dichloro(tetramethylethylenediamine)cobalt adsorbed on bare Cu(111), coverage 1.14 per nm², intact
functional: r2SCAN+rVV10
remark: this method missed its lab check; partly dissociated, with a bond stretched by over 18%; at best metastable, as a reacted form is lower in r2SCAN+rVV10
Ead (negative values indicate attraction to the surface): -1.93 eV

amorphous multicomponent oxide with In, Ga and Zn cations in a mole ratio of 3:1:1, O atom (bonded to 4 In; 3.05 Å from the defect) at an O vacancy holding one H (charge +1; as H on metal; the missing O was bonded to 3 In; nearest metals In at 2.0 Å, In at 2.1 Å, In at 2.2 Å, In at 3.2 Å and Ga at 3.6 Å)
functional: LAK on r2SCAN geometries
remark: such values missed their lab check; a learned potential made the glass
¹⁷O NMR quadrupolar coupling parameter C_Q: 1.49 MHz

amorphous InGaZnO4, H atom (of a hydroxyl; nearest O at 1.055 and 1.41 Å; its O has Ga at 1.84 Å (which has 4 O), In at 2.13 Å (5 O)) at an O vacancy holding two H (charge +2; as one H on metal and a hydroxyl; the missing O was bonded to 3 In; nearest metals In at 2.0 Å, In at 2.1 Å, In at 2.3 Å, Zn at 3.1 Å and In at 3.2 Å)
functional: LAK on r2SCAN geometries
remark: such values missed their lab check, which had only other elements; a learned potential made the glass
²H quadrupole coupling constant C_Q: 0.097 MHz
asymmetry parameter η of the electric field gradient tensor: 0.22

adlayer of cymene on Ru(10-11), 1.59 nm² cell, cymene: p-cymene
functional: r2SCAN+rVV10//rev-vdW-DF2
remark: not checked against measurements; at best metastable in rev-vdW-DF2; a forced packing, past saturation
E_ads per adsorbate at 3.2 nm⁻² (average, negative = bound): -0.59 eV
E_ads per adsorbate at 3.8 nm⁻² (average, negative = bound): 0.70 eV

single Co adatom on free-standing pristine monolayer h-BN under 2% biaxial tensile strain
functional: HSE06+rVV10 on r2SCAN+rVV10 geometries
remark: not checked against measurements; assumes that the spin changes freely
activation energy for penetration of the sheet from the site where it lands: 5.66 eV

adsorbate-free Ir (111) facet, F atom (bonded to Mo; F-Mo 1.84 Å; one of 2 alike) of intact adsorbed MoF6, coverage 0.98 per nm²
functional: RPBE ΔSCF on r2SCAN+rVV10 geometries
remark: not checked against measurements; partly dissociated, with a bond stretched by over 18%
F 1s binding energy shift relative to F bonded to Mo in gas-phase MoF6 (work function of the adsorbate-free surface added): -4.16 eV

Sn-O bond breaking by H2O in the water-solvated Sn(OH)3-OSn(OH)3 cluster model of SnO2, 4 further explicit waters, in pure water, hydrolysis
functional: ωB97M-V/SMD//B3LYP-D4
remark: this method missed its lab check; includes the metal's uptake of water; the metal may hold too few waters; forms with a further bridge, which can be much lower, were left out
reactant-complex free energy at 25 °C, referenced to the free reactants: -76.5 kJ mol⁻¹
Gibbs free energy of activation for Sn–O bond cleavage at 25 °C relative to the separated reactants: -32.6 kJ mol⁻¹
ΔG of the product complex vs. separated reactants (25 °C): -48.9 kJ mol⁻¹

amorphous multicomponent oxide with In, Ga and Zn cations in a mole ratio of 5:1:3, O atom (neighbours Zn at 1.96 Å (which has 4 O), Zn at 2.09 Å (5 O), In at 2.16 Å (6 O), In at 2.18 Å (6 O)), defect-free, quenched sample 1
functional: HSE06 ΔSCF on r2SCAN geometries
remark: not checked against measurements; a learned potential made the glass
core-electron binding energy shift ΔCEBE of O 1s from the O mean in the defect-free film: 0.15 eV

Rh(111) surface, no adsorbates or surface termination groups, reaction RuCp2 → Ru(C5H5)* + C5H5* (dissociative adsorption), 0.99 nm² cell
functional: r2SCAN+rVV10
remark: crowded by its periodic images; r2SCAN+rVV10's magnetism here may be an artefact; the saddle covers only a later part of the step; the saddle may be that of another motion
TS bond length r(Ru–C), shortest of 5 bonds broken in the reaction: 2.95 Å
length of the longest of 5 scissile Ru–C bonds in the TS geometry: 4.84 Å
lower bound on the imaginary frequency of the transition state: 73 cm⁻¹

beta-Si3N4, P_Si-O_i associate, in its lowest form at each charge
functional: r2SCAN meta-GGA
remark: the supercell may bias an open shell's anisotropy; not checked against measurements
strain derivative of the formation energy in charge state 0 under tensile biaxial strain in the (001) plane: -231 meV/%
strain sensitivity of the defect formation energy under [100] uniaxial tensile stress, signed minimum over orientations (q = 0): -93 meV/%
strain sensitivity of the defect formation energy under [100] uniaxial tensile stress, signed maximum over orientations (q = 0): -41 meV/%

gas-phase dissociation MoCl3(OtBu)⁺ → MoCl2(OtBu)⁺ + Cl
functional: ωB97M-V//ωB97X-D3(BJ)
remark: not checked against measurements
fragmentation energy at 0 K: 3.21 eV

bare rutile SnO2(110), ordered monolayer of the thiol C8H18S (R-SH → RS* + H*, R = octyl, H* on a surface anion), 2.33 molecules per nm², 1 per cell
functional: BEEF-vdW on rev-vdW-DF2 geometries
remark: not checked against measurements; sensitive to the slab's thickness
energy change per molecule on reaction of the gas with the uncoated surface (negative if energy is released): -2.06 eV

the aqueous half-reaction [MoCl4(H2O)2] + e⁻ ⇌ [MoCl4(H2O)2]⁻
functional: LC-ωPBE-D3(BJ)/SMD//B3LYP-D4 with no outer waters and a literature proton hydration energy
remark: the same calculation in ωB97M-V/SMD missed its lab check; the method's mean absolute error on like measurements is 0.44 V
standard electrode potential vs SHE: 0.94 V

PdAl (space group P213)
functional: r2SCAN meta-GGA
length of lattice vector a: 4.865 Å
observed: a = 4.867 Å (FeSi type (B20), high-temperature phase)

HCN* dissociation to CN* + H* on Si-terminated RhSi(011), a MnP-type structure indexed with b < a < c
functional: rev-vdW-DF2
remark: this method missed its lab check
ETS − EIS, with the adsorbed reactant as initial state: 0.97 eV
transition-state energy referenced to the vapour-phase reactant: -0.08 eV

otherwise hydrogen-terminated Si(110) surface, band of the bend of SiH bonded to three Si (4 modes per cell) at the reacting site after the step SbH3(g) → SbH2* + H* (at two bonded surface atoms (bare Si and bare Si)), 1.3 nm² cell
functional: r2SCAN+rVV10
remark: the product may have lower forms
ω_harm (lowest mode of the band): 615 cm⁻¹
maximum harmonic wavenumber among the band's modes: 637 cm⁻¹

(101) surface of α-cristobalite SiO2 with 4.9 Q³ silanols/nm², band of the Mo-O stretch of O bonded to Mo and Si (mixed with the Si-O stretch of O bonded to Mo and Si; one mode per cell) at the reacting site before the step O-MoCl4* + H2O → O-MoCl3(OH)* + HCl (earlier: MoCl5 binds at O-H and loses Cl as HCl), 1.6 nm² cell
functional: r2SCAN+rVV10
remark: not checked against measurements
IR band intensity per simulation cell (electric field along the surface normal): 370 km/mol

clean surface of Al2O3 in the amorphous phase, C atom (in C2H6Al; bonded to 3 H and Al, and to Al of the surface) of reacted AlMe2Cl (split into C2H6Al (on Al and O) and Cl (on Al)), coverage 0.90 per nm²
functional: PBEsol ΔSCF on r2SCAN+rVV10 geometries
remark: its lab check passed, but had no case like this; one small patch, and a learned potential made the glass; other products may be lower
C 1s BE (vs. E_vac of the adsorbate-free surface, one-point calibration to experiment): 290.56 eV

WF6(ads) on surface-fluorinated wurtzite-structure ZnO(10-10) with 11.9 F per 100 Å², coverage 0.75 per nm², intact
functional: HSE06-D3//r2SCAN+rVV10
remark: not checked against measurements; the surface is metastable, as it has a lower form; at best metastable, as a reacted form is lower in r2SCAN+rVV10; a bond of the surface opens
Ead (negative values indicate attraction to the surface): -0.53 eV

the reaction SiI3CH3* → SiI2CH3* + I* on Si-terminated hexagonal MoSi2(10-11)
functional: optB88-vdW//rev-vdW-DF2
remark: the same calculation in rev-vdW-DF2 missed its lab check; the surface itself rearranges
ETS − EIS, with the adsorbed reactant as initial state: 0.34 eV
transition-state energy referenced to the vapour-phase reactant: -0.49 eV

bare (110) face of tungsten, reaction Ru(EtCp)2 → Ru(EtCp)* + EtCp* (Ru(EtCp)2 = bis(ethylcyclopentadienyl)ruthenium) at a full inhibitor layer of pyridine (bound by pyridine → C5H4N* + ½ H2; 4.7 per nm²), less one molecule per cell,, 1.48 nm² cell, gas at 10 Pa
functional: transition-state theory on r2SCAN+rVV10
remark: not checked against measurements; a spectator ligand has slipped on or left its metal; from a constrained structure, not a true saddle; the inhibitors move aside, over an unknown barrier; the true top may be higher; with estimated vibrations
log10(A / s⁻¹) for the reaction from the adsorbed state at 250 °C: 12.6
decadic logarithm of the rate coefficient in s⁻¹ for reaction out of the adsorbed state at 250 °C: -10.8

Al(N(CH3)2)2I → Al(N(CH3)2)2 + I (all species adsorbed, Al3Ta(110), Al termination)
functional: harmonic transition-state theory on optB88-vdW//rev-vdW-DF2
remark: the same calculation in rev-vdW-DF2 missed its lab check on barriers
log₁₀ of the forward rate constant kf (s⁻¹) at 200 °C: 8.2
log₁₀ of the forward rate constant kf (s⁻¹) at 300 °C: 9.0
log₁₀ of the forward rate constant kf (s⁻¹) at 400 °C: 9.6
log10 of the backward rate constant in site⁻¹ s⁻¹ at 300 °C and unit coverages: 12.2
log10 of the reactive sticking probability at 300 °C: 0.0

HfCp2Me2 adsorbed on Si0.5Ge0.5(100)-(2×1), with one H on each dimer atom, coverage 0.82 per nm², intact
functional: r2SCAN+rVV10
remark: one random arrangement of the alloy
Bader charge on the adsorbate (net, positive for electron loss): -0.02 e
vacuum energy level shift on adsorption: -0.15 eV

interstitial H atom in the vicinity of the a-ZrO2/a-Al2O3 interface, 2.8 Å into the amorphous ZrO2 from interface 1, bonded to 1 O at charge +1, bonded to 2 Zr at charge -1
functional: HSE06 hybrid DFT
remark: one site in one model; the H stays a proton, with its electrons on the stack's own atoms
total spin moment in charge state 0: 1 μB
closest-neighbor bond length of the H atom, to O, charge state 0: 0.963 Å
IAO-based partial atomic charge on H at total charge 0: 0.39 e
largest Hirshfeld atomic magnetic moment, on Zr, in charge state 0: 0.47 μB

vacant O site near the boundary between non-crystalline Al2O3 and non-crystalline InGaZnO4, 3.2 Å into the amorphous Al2O3 from interface 1, at a site bonded to 4 Al, Fermi level at the VBM of amorphous InGaZnO4, against O2 molecules
functional: HISS
remark: one site in one model; not checked against measurements
formation energy of the defect with charge q = +1: 3.06 eV
formation energy of the defect with charge q = 0: 7.17 eV

vapor-phase conversion of NbCl5 to Nb(N(CH3)2)Cl4 by protonolysis with HN(CH3)2 (byproduct HCl)
functional: transition-state theory with Eckart tunneling on PW6B95-D3(BJ)//ωB97X-D3(BJ)
remark: the same calculation in ωB97M-V missed its lab check on rates
log10 of the high-pressure-limit rate constant (cm³ molecule⁻¹ s⁻¹) at 100 °C: -19.7
log10 of the high-pressure-limit rate constant (cm³ molecule⁻¹ s⁻¹) at 200 °C: -18.6
log10 of the high-pressure-limit rate constant (cm³ molecule⁻¹ s⁻¹) at 300 °C: -17.8
log10 of the high-pressure-limit rate constant (cm³ molecule⁻¹ s⁻¹) at 400 °C: -17.2

In-O bond breaking by H2O in the water-solvated In(OH)F(H2O)-OIn(OH)2(H2O) cluster model of In2O3, 3 further explicit waters, in pure water, hydrolysis
functional: ωB97M-V/SMD//B3LYP-D4
remark: this method missed its lab check; the change with temperature is unreliable; the metal has fewer neighbors than in many solids, so may react far more easily than its film; the metal may hold too few waters; ωB97M-V's barriers on metals are below measured ones; forms with a further bridge, which can be much lower, were left out
largest free energy barrier at 80 °C measured from the reactants or any preceding minimum: 47.0 kJ mol⁻¹
log10 of the pseudo-first-order Eyring rate constant per bond in s⁻¹ at 80 °C in pure water: 5.9
largest free energy barrier at 160 °C measured from the reactants or any preceding minimum: 48.1 kJ mol⁻¹
log10 of the pseudo-first-order Eyring rate constant per bond in s⁻¹ at 160 °C in pure water: 7.1

orthorhombic Si2N2O (space group Cmc21), V_O defect, net spin 0 μB at charge +2 and 1 μB at charge +1
functional: r2SCAN meta-GGA
remark: one charge is never the lowest (negative U); from an extrapolated curve; such barriers missed their lab check, and real ones can be far lower
classical electron capture barrier at charge +2 from the configuration coordinate diagram: 0.72 eV

gaseous TeBr3⁺, cation of: tellurium tribromide
functional: ωB97M-V//ωB97X-D3(BJ)
ground state multiplicity M: 1

Hf0.5Zr0.5O2 in the monoclinic P21/c phase with cation-site fractions of 12.5% Gd and 6.25% Ce and a compensating O-site vacancy fraction of 3.12%, stress-free, one quasi-random Hf13Zr13Gd4Ce2O62 cell
functional: DFT (PBEsol)
remark: not checked against measurements; 4f levels left out
theoretical bandgap energy (counting any defect levels): 1.74 eV

Ni2Zn3Ge (space group Fd-3m), r2SCAN structure
functional: DFT (PBEsol)
⟨vF⟩: 6.16 ×10⁵ m/s

amorphous HfO2 with 6.7 OH/nm², bis(ethylcyclopentadienyl)ruthenium adsorbed on a full inhibitor layer of acetylacetone (enol) (bound by Hacac + OH* → C5H7O2* + H2O; 3.3 per nm²), less one molecule per cell,, 1.19 nm² cell
functional: r2SCAN+rVV10
remark: not checked against measurements; crowded by its periodic images; one patch of a glass that a learned potential made
E_ads of the molecule (negative = bound): -0.80 eV